Simulation summary

The (001) facet of LiLaGe2 (#62) (slab thickness = 16.2 Å) was studied in r2SCAN, where its calculated energy gap equals 0.0 eV. Within PBEsol, Ni3Sb2As2 (#14) is found to have a mean atomic volume of 17 Å3/atom. Within HSE06, a neutral oxygen-site vacancy (v(O)) (site 2 of 4) in ZrVSi2O7 (#5) (simulation box of 33 atoms) is found to have a calculated largest spacing between adjacent energy levels near the Fermi level of 2.207 eV, a calculated energy gap between occupied and unoccupied states of 2.207 eV, a total magnetic moment per cell of 9 Bohr magnetons and a largest atomic spin magnetic moment of 2.650 Bohr magnetons. Within optPBE-vdW, Ti4W4Co4NiPt3 (#71) is found to have a formation energy of -0.3 eV/atom. Within HSE06, the (110) surface of Co3CuAl2 (P4mm) (7.9 Å film) is found to have an electron work function of 4.6 eV. Nickel-site platinum (PtNi) in HfNbNiGe2 (#12) (1/6 substitution) was studied in PBEsol, where its density of states within about 0.4 eV of the Fermi energy equals 0.496 states/eV per atom. A neutral Se-on-Ge antisite (site 6 of 6) in Ge6SSe4Te (P3m1) (48-atom cell) was studied in PBEsol (remark: doubtful: the moment doesn't fit the electron count, so bands are partly filled on this k-mesh), where its total magnetic moment per cell equals 0.857 Bohr magnetons and its largest atomic spin magnetic moment equals 0.180 Bohr magnetons. Within PBEsol, the (100) surface of LaRuAsO (P4/nmm) (4.1 Å film) is found to have an E_vac − E_CBM of 4.1 eV.